Calculated properties

Task: estimate the HSE06+D3 result for Ca2Al2Se3Te2 [P-3m1, trigonal].
Answer: theoretical density 3.966 g cm⁻³, average distance from each atom to its closest neighbor 2.584 Å, cell parameter a 4.187 Å, lattice parameter c 17.27 Å and ⟨d⟩ from the Ca site to its 6 NNs 2.926 Å

Q: What does DFT-r2SCAN give for NbVN [P4/nmm, tetragonal]?
A: The theoretical density is 7.508 g cm⁻³, the average distance from each atom to its closest neighbor is 2.096 Å, the cell parameter a is 3.071 Å, the lattice parameter c is 7.406 Å and the average first-shell bond length around the V site is 2.051 Å.

In the lab, FeTi2S4 (heideite, C2/m) shows a density of 3.95 g/cm³.
Task: estimate the DFT-PBEsol result for FeTi2S4 [Fd-3m, cubic] (remark: not the ground state).
Answer: theoretical density 3.855 g cm⁻³, cell parameter a 9.879 Å and ⟨d⟩ from the Ti site to its 6 NNs 2.438 Å

Q: What does DFT-r2SCAN give for RuCu5Al [R3m, rhombohedral]?
A: The theoretical density is 8.572 g cm⁻³, the average distance from each atom to its closest neighbor is 2.548 Å, the cell parameter a is 2.621 Å, the lattice parameter c is 43.55 Å and the ⟨d⟩ from the Ru site to its 12 NNs is 2.628 Å.

Task: estimate the rVV10 result for HfZrS2Se2 [Cm].
Answer: theoretical density 5.581 g cm⁻³, average distance from each atom to its closest neighbor 2.616 Å, cell parameter a 13.68 Å, b 3.745 Å, lattice parameter c 6.487 Å and interaxial angle β in the conventional cell 118.3 degrees

Task: estimate the DFT-HSE06 result for Lu2CrAlO6 [P4/mmm] (remark: not the ground state).
Answer: theoretical density 8.502 g cm⁻³, average distance from each atom to its closest neighbor 1.992 Å, cell parameter a 5.243 Å, lattice parameter c 3.729 Å and ⟨d⟩ from the Lu site to its 12 NNs 2.627 Å

Task: estimate the HSE06+D3 result for C27H20OS2 [P-1, triclinic].
Answer: theoretical density 1.348 g cm⁻³, average distance from each atom to its closest neighbor 1.171 Å, cell parameter a 7.920 Å, b 11.03 Å, lattice parameter c 12.95 Å and ⟨d⟩ from the S site to its 2 NNs 1.767 Å

Q: What does DFT-r2SCAN give for Pb2CuWO6 [C2/m, monoclinic]?
A: The theoretical density is 9.845 g cm⁻³, the average distance from each atom to its closest neighbor is 2.056 Å, the cell parameter a is 9.518 Å, the b is 5.739 Å, the lattice parameter c is 5.878 Å and the interaxial angle β in the conventional cell is 127.2 degrees.

Task: estimate the DFT-HSE06 result for Na2MgHgF6 [R3] (R3 order with 46% unlike pairs).
Answer: theoretical density 4.644 g cm⁻³, average distance from each atom to its closest neighbor 2.081 Å, cell parameter a 5.595 Å and lattice parameter c 30.46 Å

Task: estimate the DFT-PBEsol result for K2In2S3Te [C2, monoclinic].
Answer: theoretical density 3.534 g cm⁻³, average distance from each atom to its closest neighbor 2.656 Å, cell parameter a 11.55 Å, b 7.241 Å, lattice parameter c 7.427 Å and interaxial angle β in the conventional cell 126.5 degrees

Q: What does DFT-PBEsol give for LaZnSn2 [P21/m]?
A: The theoretical density is 7.246 g cm⁻³, the average distance from each atom to its closest neighbor is 2.759 Å, the cell parameter a is 4.453 Å, the b is 4.948 Å, the lattice parameter c is 9.432 Å and the interaxial angle β in the conventional cell is 103.0 degrees.

Q: What does DFT-HSE06 give for Mg2CdS2Te [Cmc2_1, orthorhombic]?
A: The theoretical density is 3.681 g cm⁻³, the average distance from each atom to its closest neighbor is 2.530 Å, the cell parameter a is 12.78 Å, the b is 7.285 Å, the lattice parameter c is 6.835 Å and the ⟨d⟩ from the Cd site to its 4 NNs is 2.702 Å.

Measurements on unstrained ZnV2O6 (C2) find a density of 4350 kg/m³.
Task: estimate the DFT-PBEsol result for ZnV2O6 [C2, monoclinic] (-2% strain applied along the [100] axis).
Answer: theoretical density 3.828 g cm⁻³ and average distance from each atom to its closest neighbor 1.734 Å

Task: estimate the DFT-r2SCAN result for TiMn4Mo [F-43m].
Answer: theoretical density 8.223 g cm⁻³, average distance from each atom to its closest neighbor 2.469 Å, cell parameter a 6.647 Å and ⟨d⟩ from the Mn site to its 6 NNs 2.350 Å

Task: estimate the DFT-PBEsol result for Ti5In11 [P4mm, tetragonal].
Answer: theoretical density 7.828 g cm⁻³, average distance from each atom to its closest neighbor 2.946 Å, cell parameter a 4.212 Å, lattice parameter c 17.96 Å and ⟨d⟩ from the In site to its 12 NNs 3.054 Å

Task: estimate the DFT-r2SCAN result for Na2MnSnO4 [P2/m, monoclinic] (ferromagnetic (010) planes stacked antiferromagnetically).
Answer: theoretical density 4.985 g cm⁻³ and average distance from each atom to its closest neighbor 2.175 Å

Task: estimate the DFT-r2SCAN result for Zr4CuZnGa2 [R-3m, rhombohedral].
Answer: theoretical density 7.184 g cm⁻³, average distance from each atom to its closest neighbor 2.854 Å, cell parameter a 4.694 Å, lattice parameter c 23.02 Å and average first-shell bond length around the Zr site 2.995 Å

In the lab, Bi2GeTe4 (hexagonal, R-3m) shows a density of 7.54 g/cm³ (experimental density).
Task: estimate the DFT-r2SCAN result for Bi2GeTe4 [I-4m2, tetragonal].
Answer: theoretical density 7.070 g cm⁻³, average distance from each atom to its closest neighbor 3.044 Å, cell parameter a 6.202 Å, lattice parameter c 12.22 Å and ⟨d⟩ from the Bi site to its 6 NNs 3.116 Å

Task: estimate the DFT-r2SCAN result for La2CoIr3B4C2 [C222, orthorhombic].
Answer: theoretical density 10.62 g cm⁻³, average distance from each atom to its closest neighbor 1.942 Å, cell parameter a 5.417 Å, lattice parameter c 5.418 Å and ⟨d⟩ from the La site to its 20 NNs 3.079 Å

Task: estimate the DFT-r2SCAN result for Pb2SnO4 [Pnma].
Answer: theoretical density 7.701 g cm⁻³, average distance from each atom to its closest neighbor 2.049 Å, cell parameter a 7.753 Å, b 6.044 Å, lattice parameter c 10.99 Å and ⟨d⟩ from the Sn site to its 4 NNs 1.960 Å

Task: estimate the DFT-PBEsol result for Zr4FeN2 [Cmcm, orthorhombic] (ferromagnetic (001) planes stacked antiferromagnetically).
Answer: theoretical density 7.301 g cm⁻³ and average distance from each atom to its closest neighbor 2.293 Å

Task: estimate the DFT-PBEsol result for Mn2Ge [P6_3/mmc, hexagonal] (ferromagnetic (11-20) planes stacked antiferromagnetically).
Answer: theoretical density 8.285 g cm⁻³ and average distance from each atom to its closest neighbor 2.399 Å

Task: estimate the DFT-r2SCAN result for La2FeHgO6 [R-3, rhombohedral].
Answer: theoretical density 7.737 g cm⁻³, average distance from each atom to its closest neighbor 2.065 Å, cell parameter a 5.897 Å, lattice parameter c 13.47 Å and ⟨d⟩ from the Hg site to its 6 NNs 2.312 Å

Q: What does DFT-PBEsol give for Cr6FeNi5 [Immm, orthorhombic]?
A: The theoretical density is 8.077 g cm⁻³, the average distance from each atom to its closest neighbor is 2.437 Å, the cell parameter a is 4.012 Å, the b is 5.627 Å, the lattice parameter c is 12.05 Å and the ⟨d⟩ from the Ni site to its 8 NNs is 2.452 Å.